| compound | symmetry | case | theory | remark | off-centre shift of germanium relative to the lattice site [angstrom] |
|---|---|---|---|---|---|
| α-Ga2O3 | - | substitutional Ge on the Ga site, charge +1 | r²SCAN | - | 0.08 |
| 4H-SiC | P63mc | Ge on C's site, 4H polytype, hexagonal (h) C site, charge +2, 2 unpaired electrons | r²SCAN | rough, as its electronic state depends on the k-points | 0.05 |
| zinc-blende GaP | F-43m | Ge on P's site, charge -1 | r²SCAN | - | 0.00 |